Within r2SCAN+SOC, Ge3Si2C (P3m1) is found to have an enthalpy of formation of 0.34 eV/atom.
Within LDA, Sc2TiSe4 (Cmmm) (remark: doubtful: it includes the strain energy of another functional's geometry) is found to have an enthalpy of formation of -1.59 eV/atom.